{"formula": "A15 V3Si", "xc": "DFT (LDA)", "density of states N(E) averaged over approximately EF ± 0.2 eV [states/eV per atom]": 1.567}
{"formula": "B19 WIr", "case": "-2.25% biaxial strain in the (010) plane", "xc": "rVV10", "density of states N(E) averaged over approximately EF ± 0.2 eV [states/eV per atom]": 0.623, "average Fermi velocity [10⁵ m/s]": 5.602, "strain-induced change in total energy [meV atom⁻¹]": 35.58, "mean in-plane stress (negative in compression) [GPa]": -16.75}
{"formula": "Ti3Ir2In3", "sg": "P-62m", "xc": "MS2", "density of states N(E) averaged over approximately EF ± 0.2 eV [states/eV per atom]": 0.350}
{"formula": "SnCu", "sg": "Cmcm", "xc": "hybrid DFT (HSE06)", "density of states N(E) averaged over approximately EF ± 0.2 eV [states/eV per atom]": 0.285, "average Fermi velocity [10⁵ m/s]": 12.35}
{"formula": "monoclinic intermetallic MgAgInAl", "sg": "Cm, monoclinic", "xc": "OFR2", "density of states N(E) averaged over approximately EF ± 0.2 eV [states/eV per atom]": 0.266, "average Fermi velocity [10⁵ m/s]": 10.10}
{"formula": "RbMoSO6", "sg": "P312", "xc": "LDA+SOC", "density of states N(E) averaged over approximately EF ± 0.2 eV [states/eV per atom]": 0.295, "maximum atom-resolved spin moment [μB]": 0.075, "largest orbital moment magnitude on any atom [μB]": 0.001}
{"formula": "VW3", "sg": "Immm", "case": "on the lattice of TaW3", "xc": "DFT (r2SCAN)", "density of states N(E) averaged over approximately EF ± 0.2 eV [states/eV per atom]": 0.410, "average Fermi velocity [10⁵ m/s]": 6.516, "isotropically averaged Drude plasma energy [eV]": 5.961, "orientationally averaged ρλ figure of merit [10⁻¹⁶ Ω m²]": 11.01}
{"formula": "Mg2Rh3In", "sg": "Cmmm", "xc": "DFT (LDA)", "density of states N(E) averaged over approximately EF ± 0.2 eV [states/eV per atom]": 0.400}
{"formula": "monoclinic Ga3AlN2As2", "sg": "Cm, monoclinic", "case": "on the lattice of Ga3AlN2P2", "xc": "r²SCAN+D3(BJ)+SOC", "density of states N(E) averaged over approximately EF ± 0.2 eV [states/eV per atom]": 0.028}
{"formula": "trigonal intermetallic Ta2Os", "sg": "P-3m1, trigonal", "xc": "hybrid DFT (HSE06)", "density of states N(E) averaged over approximately EF ± 0.2 eV [states/eV per atom]": 0.267, "G_VRH [GPa]": 148.2, "polycrystalline Young's modulus (Hill) [GPa]": 378.5, "elastic constant C11 [GPa]": 470.6, "elastic constant C12 [GPa]": 175.5, "elastic constant C13 [GPa]": 198.7}
{"formula": "tetragonal intermetallic Ta2W2Mo", "sg": "I4mm, tetragonal", "case": "+2% uniaxial strain along [100]", "xc": "DFT-PBEsol", "density of states N(E) averaged over approximately EF ± 0.2 eV [states/eV per atom]": 0.498, "strain-induced change in total energy [meV atom⁻¹]": 6.782, "uniaxial stress (tension positive) [GPa]": 6.581}
{"formula": "hexagonal intermetallic NbAl", "sg": "P6_3/mmc, hexagonal", "xc": "DFT (r2SCAN)", "density of states N(E) averaged over approximately EF ± 0.2 eV [states/eV per atom]": 0.579, "average Fermi velocity [10⁵ m/s]": 5.346, "G_VRH [GPa]": 69.92, "polycrystalline Young's modulus (Hill) [GPa]": 181.3, "elastic constant C11 [GPa]": 221.9, "elastic constant C12 [GPa]": 140.0}
{"formula": "orthorhombic intermetallic La2AuAg3", "sg": "Pmm2, orthorhombic", "case": "at 3 GPa", "xc": "DFT (LDA)", "density of states N(E) averaged over approximately EF ± 0.2 eV [states/eV per atom]": 0.846}
{"formula": "tetragonal intermetallic Sc3Ru2Pt", "sg": "P4/mmm, tetragonal", "xc": "DFT-PBEsol", "density of states N(E) averaged over approximately EF ± 0.2 eV [states/eV per atom]": 0.405, "G_VRH [GPa]": 66.47, "polycrystalline Young's modulus (Hill) [GPa]": 174.9, "elastic constant C11 [GPa]": 263.5, "elastic constant C12 [GPa]": 104.4, "elastic constant C13 [GPa]": 103.0}
{"formula": "PtCu", "sg": "Pm-3m", "xc": "AM05", "density of states N(E) averaged over approximately EF ± 0.2 eV [states/eV per atom]": 1.263, "average Fermi velocity [10⁵ m/s]": 2.976}
{"formula": "MgLaAuGa", "sg": "F-43m", "xc": "MS-PBEl", "remark": "doubtful", "density of states N(E) averaged over approximately EF ± 0.2 eV [states/eV per atom]": 0.439}
{"formula": "HfV2N", "sg": "P4/nmm", "xc": "optB88-vdW", "density of states N(E) averaged over approximately EF ± 0.2 eV [states/eV per atom]": 0.878}
{"formula": "hexagonal Au3InSb (gold indium antimonide)", "sg": "P-6m2, hexagonal", "xc": "DFT-PBEsol", "density of states N(E) averaged over approximately EF ± 0.2 eV [states/eV per atom]": 0.497, "elastic constant C11 [GPa]": 102.0, "elastic constant C12 [GPa]": 113.5, "elastic constant C13 [GPa]": 74.84, "elastic constant C33 [GPa]": 140.5, "elastic constant C44 [GPa]": -3.22}
{"formula": "Zr2AgAl", "sg": "P4/mmm", "case": "+1.5% uniaxial strain along [110], other dimensions held", "xc": "hybrid DFT (HSE06)", "remark": "doubtful: the average over energy may be far from the value at the Fermi level itself, and can even change the other way", "density of states N(E) averaged over approximately EF ± 0.2 eV [states/eV per atom]": 0.634}
{"formula": "hexagonal La2PdCuGe2 (lanthanum palladium copper germanide)", "sg": "P-6m2, hexagonal", "case": "at 6 GPa", "xc": "DFT (r2SCAN)", "density of states N(E) averaged over approximately EF ± 0.2 eV [states/eV per atom]": 0.581}
{"formula": "hexagonal TiWSe2Te2", "sg": "P-6m2, hexagonal", "xc": "TASK", "density of states N(E) averaged over approximately EF ± 0.2 eV [states/eV per atom]": 0.197}
{"formula": "hexagonal intermetallic YIr", "sg": "P6_3/mmc, hexagonal", "xc": "DFT-PBEsol", "remark": "doubtful", "density of states N(E) averaged over approximately EF ± 0.2 eV [states/eV per atom]": 0.974}
{"formula": "cubic intermetallic MgYCu2", "sg": "Fm-3m, cubic", "xc": "DFT (r2SCAN)", "density of states N(E) averaged over approximately EF ± 0.2 eV [states/eV per atom]": 0.747, "average Fermi velocity [10⁵ m/s]": 4.879}
{"formula": "Ba2CuSeO6", "sg": "Fm-3m", "xc": "DFT-PBEsol", "density of states N(E) averaged over approximately EF ± 0.2 eV [states/eV per atom]": 0.298, "spin polarisation near the Fermi level [%]": -73.30, "maximum atom-resolved spin moment [μB]": 0.550}